Simulation summary

[HSE06 hybrid DFT] TlZnInCl₆ (P312) (remark: without LO-TO splitting): top zone-centre optical mode = 276 cm-1
[DD-r2SCANH] In₃VSe₄ (I4̄3m): calculated band-gap energy = 2.01 eV
[N12] PbMnF₆ (R3̄m) (remark: doubtful): average electron effective mass = 3.53 mₑ
[HSE06 hybrid DFT] TaNbCuNi (P4mm): calculated band-gap energy = 0.00 eV